Calculated properties

r2SCAN predicts that a neutral V_O center in cubic La2Pd2O7 in Fd-3m, No. 227 has a change of the net moment by a vacancy of 0.00 μB.
r2SCAN+rVV10 gives a neutral V_Se center in orthorhombic InAsSe in Pnma, No. 62 a change of the net moment by a vacancy of 0.00 μB.
r2SCAN+rVV10 gives a neutral V_S center in tetragonal Ba2HfS4 in I4/mmm, No. 139 a change of the net moment by a vacancy of 0.00 μB.
r2SCAN gives a neutral V_Ga center in rhombohedral Sr2Au6Ga3 in R-3c, No. 167 a change of the net moment by a vacancy of 0.00 μB.